According to r2SCAN+rVV10, P4/mmm SrNb4O6(001) on P21/c As2Se3(010) has a shortest interatomic distance across the interface of 2.97 Å and an interface dipole barrier of -2.71 eV.

At the r2SCAN+rVV10 level, Fm-3m Cu(100)/I-43m Li3NbO4(100) shows a shortest interatomic distance across the interface of 2.17 Å and an interface dipole barrier of 1.35 eV.

According to r2SCAN+rVV10, P4_2/mnm MoO2(001)/R3m InSe(0001) has a shortest interatomic distance across the interface of 2.71 Å and an interface dipole barrier of -0.271 eV.

According to r2SCAN+rVV10, P4/mmm MnPt(001)/I-4 ZnGa2Se4(100) has a shortest interatomic distance across the interface of 2.51 Å and an interface dipole barrier of -0.879 eV.

At the r2SCAN+rVV10 level, Pm-3m ZrRu(110)/P2_13 RuSi(110) shows a shortest interatomic distance across the interface of 2.27 Å and an interface dipole barrier of -1.01 eV.

At the r2SCAN+rVV10 level, P-6m2 NbN(10-12)/I-4 Cu2ZnSnSe4(001), fit 4 shows a shortest interatomic distance across the interface of 2.53 Å and an interface dipole barrier of -1.21 eV.

According to r2SCAN+rVV10, P4/mmm MnGa(001)/Fd-3m CoAl2O4(110), fit 2 has a shortest interatomic distance across the interface of 2.02 Å.

According to r2SCAN+rVV10, P-6m2 WN(10-10)/P3_121 Te(10-10), fit 2 has a shortest interatomic distance across the interface of 2.79 Å and an interface dipole barrier of 0.677 eV.

At the r2SCAN+rVV10 level, Fm-3m Al(100) on R-3m NaRhO2(10-14) shows a shortest interatomic distance across the interface of 1.82 Å and an interface dipole barrier of 1.23 eV.

At the r2SCAN+rVV10 level, Fm-3m Al(110)/Fd-3m MgAl2O4(110) shows a shortest interatomic distance across the interface of 1.75 Å and an interface dipole barrier of 0.620 eV.

According to r2SCAN+rVV10, P-6m2 TaN(10-10) on C2/c SrGa4O7(100) has a shortest interatomic distance across the interface of 1.92 Å and an interface dipole barrier of -0.878 eV.

At the r2SCAN+rVV10 level, Pm-3m CuAu3(100)/R-3m CuAlO2(01-12) shows a shortest interatomic distance across the interface of 2.17 Å and an interface dipole barrier of 0.840 eV.

According to r2SCAN+rVV10, Pm-3m VTc(110)/R-3c Ba3W2O9(01-12) has a shortest interatomic distance across the interface of 1.96 Å and an interface dipole barrier of 1.78 eV.

According to r2SCAN+rVV10, Pm-3m SrTl(111) on P63/mmc Al5C3N(0001) has a shortest interatomic distance across the interface of 2.59 Å and an interface dipole barrier of 0.353 eV.

According to r2SCAN+rVV10, Im-3m Mo(100)/R-3m LaCuO2(01-12) has a shortest interatomic distance across the interface of 1.97 Å and an interface dipole barrier of 0.869 eV.

According to r2SCAN+rVV10, C2/m TaAs2(100)/Pnma YF3(101) has a shortest interatomic distance across the interface of 2.08 Å and an interface dipole barrier of 0.348 eV.